Calculations on the (11-20) surface of CuPt-ordered InGaSb2 (R3m) (9.1 Å film) with GGA-PBE yield an ionization potential of 4.58 eV. Calculations on an isolated sheet of ordered TiNCl0.75Br0.25 (Fmm2) (1-layer) with r2SCAN+D3(BJ) (remark: doubtful) yield an ionization potential of 6.79 eV. With GGA-PBEsol, we obtain for the (110) surface plane of SnWS2Te2 (Imm2) (5.4 Å thick film) an ionization potential of 5.25 eV. Calculations on the (100) surface plane of CdKSb (P4/nmm) (4.8 Å thick film) with RPBE yield an ionization potential of 2.69 eV. Calculations on the (11-20) surface plane of Ca2F3Cl (R3m) (3.9 Å thick film) with WC yield an ionization potential of 6.74 eV. With r²SCAN, we obtain for the (110) surface plane of AlN (F-43m) (10.8 Å thick film) an ionization potential of 5.75 eV. Experiment gives AlN (P63mc) an ionisation energy of 9.5 eV (air-exposed epitaxial film, unchanged after sputter and anneal, synchrotron ARUPS). With GGA-PBE, we obtain for the (110) surface plane of zinc-blende AlP (F-43m) (11.6 Å thick film) an ionization potential of 5.74 eV. With GGA-PBEsol, we obtain for the (11-20) surface of MgGeN2 (P3m1) (6.4 Å film) an ionization potential of 5.08 eV. With GGA-PBEsol, we obtain for the (001) surface plane of tetragonal scheelite VBiO4 (8.7 Å thick film) an ionization potential of 7.15 eV. With HSE06@PBE, we obtain for the (11-20) surface plane of 3R-AlAgO2 (8.7 Å thick film) an ionization potential of 6.34 eV. With PBE+D3, we obtain for a sheet of MgZnCl4 (C2/m) (2 layers) an ionization potential of 7.88 eV. With GGA-PBE, we obtain for the (11-20) surface of Ge3Si (P3m1) (9.9 Å film, hydrogen-capped) an ionization potential of 4.59 eV. Calculations on the (110) surface plane of chalcopyrite SnCdAs2 (4.3 Å thick film) with GGA-PBEsol yield an ionization potential of 5.28 eV. With rSCAN, we obtain for the (110) surface of C (Fd-3m) (5.1 Å film, hydrogen-capped) an ionization potential of 3.62 eV. Calculations on an isolated sheet of InS (C2/m) (5L) with r2SCAN+D4 yield an ionization potential of 5.94 eV. Calculations on an isolated sheet of ZrSe3 (P2_1/m) (1-layer) with LDA+SOC yield an ionization potential of 5.44 eV.